Simulation summary

## RuCoNiSi6 [P3m1]
SevenNet-0 (machine-learned potential) results
formation enthalpy: -0.4 eV atom⁻¹

## B2 silver chloride
PBE+D2 results
remark: doubtful: it includes the strain energy of another functional's geometry
formation enthalpy: -0.4 eV atom⁻¹
observed: AgCl (Fm-3m): formation enthalpy = -30.4 kcal/mol (298 K)

## GaAlNBi [Pmm2]
LDA results
remark: doubtful: it includes the strain energy of another functional's geometry
formation enthalpy: -0.2 eV atom⁻¹

## TaNb4P5 [R-3m]
PET-OMAD-S (machine-learned potential) results
formation enthalpy: -0.7 eV atom⁻¹

## HfVO4 [Cmmm]
GGA-PBEsol results
remark: doubtful: it includes the strain energy of another functional's geometry
formation enthalpy: -2.9 eV atom⁻¹

## InGa3Sb4 [I-42m], ordered, space group Fmm2
GGA-PBEsol results
formation enthalpy: -0.1 eV atom⁻¹

## Cd6SeS2Te3 [P31m]
PET-OMat-S (machine-learned potential) results
formation enthalpy: -0.5 eV atom⁻¹

## VSi3C4 [P3m1]
PET-OMat-S (machine-learned potential) results
formation enthalpy: -0.1 eV atom⁻¹

## Pb2SeTe [R3m]
r2SCAN+rVV10 results
formation enthalpy: -0.3 eV atom⁻¹

## In3AlO6 [R3]
r²SCAN results
remark: doubtful: it includes the strain energy of another functional's geometry
formation enthalpy: -2.2 eV atom⁻¹

## magnesium aluminate (MgAl2O4) [I4/mmm]
GGA-PBEsol results
formation enthalpy: -2.0 eV atom⁻¹
observed: MgAl2O4 (spinel, Fd-3m): formation enthalpy = -552.6 kcal/mol (298.15 K, equilibrium)

## Fe3CoPt4Ni4 [Pmm2]
r²SCAN results
remark: doubtful: it includes the strain energy of another functional's geometry
formation enthalpy: -0.2 eV atom⁻¹

## Ag5In4Sn [Cm]
rSCAN results
remark: doubtful: it includes the strain energy of another functional's geometry
formation enthalpy: 0.0 eV atom⁻¹

## Nb2AsP3 [Cm]
MACE-MPA-0 (machine-learned potential) results
formation enthalpy: -0.7 eV atom⁻¹

## TiAuAg2 [P4/mmm]
PET-OMat-S (machine-learned potential) results
formation enthalpy: 0.0 eV atom⁻¹

## HfTiGe2 [Cmmm]
GGA-PBE results
formation enthalpy: -0.5 eV atom⁻¹